Simulation summary

r2SCAN+rVV10 gives a triclinic C2 Cu1 F12 Fe2 Ge1 O4(001) slab in P1̄ a specific surface energy of 0.08 J/m². r²SCAN predicts that an orthorhombic Co1 Mn3 Sc2(001) slab in Cmcm has a specific surface energy of 1.93 J/m². r2SCAN+rVV10 gives a tetragonal Ga4 Sb2 Se1 Sn1(110) slab in I4̄2m a specific surface energy of 0.65 J/m². r²SCAN gives an orthorhombic Ca1 Co3 O6(310) slab in Cmcm a specific surface energy of 1.39 J/m².